Computed values

[an independent-particle absorption spectrum (r2SCAN+rVV10, shifted to HSE06's gap)] InO4RbSi (space group Pna21, No. 33), gap: HSE06, wavelength: 589, thickness: 500: calculated absorption onset offset E_onset − E_g = 0.68 eV, index of refraction at 589 nm = 1.66, birefringence at 589 nm = 0.020
[an independent-particle absorption spectrum (r2SCAN+rVV10, shifted to HSE06's gap)] tetragonal CsAuCl3 perovskite (space group I4/mmm): calculated absorption onset offset E_onset − E_g = 0.04 eV
[an independent-particle absorption spectrum (r2SCAN, shifted to HSE06's gap)] NbOBr2 (space group P-1), gap: HSE06, wavelength: 589, thickness: 500: calculated absorption onset offset E_onset − E_g = 0.32 eV, abs. coeff. (589 nm) = 1.71 per μm, photovoltaic efficiency limit for an absorber thickness of 500 nm = 13.3 %
[an independent-particle absorption spectrum (r2SCAN, shifted to HSE06's gap)] AsBa2Mg2NaSb2 (space group P63/mmc, No. 194), gap: HSE06, wavelength: 589, thickness: 50: calculated absorption onset offset E_onset − E_g = 0.54 eV, index of refraction at 589 nm = 3.66, birefringence at 589 nm = 0.307
[r²SCAN] As6Ca5Ti2 (space group Pbam, No. 55), gap: own, wavelength: 589, thickness: 500: calculated absorption onset offset E_onset − E_g = 0.15 eV, calculated Kane energy at the minimum direct band gap = 0.00 eV, index of refraction at 589 nm = 3.85, birefringence at 589 nm = 1.166
[an independent-particle absorption spectrum (r2SCAN+rVV10, shifted to HSE06's gap)] Br5PtRhS (space group P-1, No. 2), gap: HSE06, wavelength: 589, thickness: 500: calculated absorption onset offset E_onset − E_g = 0.17 eV, polarization-dependent absorption edge shift = 0.15 eV, abs. coeff. (589 nm) = 2.63 per μm, photovoltaic efficiency limit for an absorber thickness of 500 nm = 21.1 %, index of refraction at 589 nm = 3.42, birefringence at 589 nm = 0.532
[an independent-particle absorption spectrum (r2SCAN, shifted to HSE06's gap)] Cl2NaSSb (space group Cmcm, No. 63), gap: HSE06, wavelength: 589, thickness: 500: calculated absorption onset offset E_onset − E_g = 0.30 eV, index of refraction at 589 nm = 2.00, birefringence at 589 nm = 0.257
[an independent-particle absorption spectrum (r2SCAN+rVV10, shifted to HSE06's gap)] HfNO2Y (space group R3m, No. 160), gap: HSE06, wavelength: 589, thickness: 500: calculated absorption onset offset E_onset − E_g = 0.53 eV, polarization-dependent absorption edge shift = 0.08 eV, abs. coeff. (589 nm) = 0.00 per μm, photovoltaic efficiency limit for an absorber thickness of 500 nm = 0.1 %, index of refraction at 589 nm = 2.22, birefringence at 589 nm = 0.130
[an independent-particle absorption spectrum (r2SCAN+rVV10, shifted to HSE06's gap)] ordered LiBr0.75Cl0.25 (space group Pm-3m, No. 221), gap: HSE06, wavelength: 193, thickness: 500: calculated absorption onset offset E_onset − E_g = 0.02 eV, index of refraction at 193 nm = 2.30, birefringence at 193 nm = 0.000
[an independent-particle absorption spectrum (r2SCAN+rVV10, shifted to HSE06's gap)] CuLiO2 (space group P21/c, No. 14), gap: HSE06, wavelength: 589, thickness: 500: calculated absorption onset offset E_onset − E_g = 0.14 eV, index of refraction at 589 nm = 3.58, birefringence at 589 nm = 0.892
[an independent-particle absorption spectrum (r2SCAN+rVV10, shifted to HSE06's gap)] Br2ClK (space group P4/mmm, No. 123), gap: HSE06, wavelength: 589, thickness: 500: calculated absorption onset offset E_onset − E_g = 0.77 eV, polarization-dependent absorption edge shift = 3.13 eV, abs. coeff. (589 nm) = 0.00 per μm, photovoltaic efficiency limit for an absorber thickness of 500 nm = 1.2 %, birefringence at 589 nm = 1.236
[r2SCAN+D4] SbSI (space group P3m1), gap: own, wavelength: 589, thickness: 500: calculated absorption onset offset E_onset − E_g = 0.01 eV, calculated Kane energy at the minimum direct band gap = 1.91 eV, polarization-dependent absorption edge shift = 0.00 eV, abs. coeff. (589 nm) = 23.88 per μm, photovoltaic efficiency limit for an absorber thickness of 500 nm = 27.9 %, index of refraction at 589 nm = 4.13 [lab value: SbSI (phase not stated): refractive index 3.63 (single crystal, at 633 nm, middle principal value)]